ruthenium titanium molybdenum silicide Ru₂TiMoSi₄ (Pm)
functional: SG4
density of states within about 0.2 eV of the Fermi energy: 0.664 states/eV per atom